DFT results

Formula & System & Method & Remark & Minimum adsorbate–substrate bond length d(F–Co) [Å] & Longest F–Co(surf) bond length [Å] & Height z (z = 0 at the top heavy atom of the adsorbate-free surface) [Å] \\
\hline
adsorbate-free Co(0001) & F atom (bonded to 3 Co of the surface; one of 2 alike) of reacted SF4 (split into F2S (on Co) and 2 × F (on Co)), adsorbed at a surface density of 1.19 × 10¹⁴ per cm² & r2SCAN+rVV10 & other products may be lower & 2.02 & 2.03 & 1.4 \\